Calculated properties

[r²SCAN+rVV10] HfF₄(100) with a single extra HfF₄ formula unit, ligand transfer F* + Sn(acac)2 → acac* + SnF(acac), which hands acac to the added Hf atom (originally bonded to 6 F), cell area 1.52 nm²: Bader atomic charge of the reacting hafnium atom in the transition-state structure = 2.88 e, Bader atomic charge of the reacting fluorine atom in the transition-state structure = -0.74 e, Bader atomic charge of the reacting tin atom in the transition-state structure = 1.51 e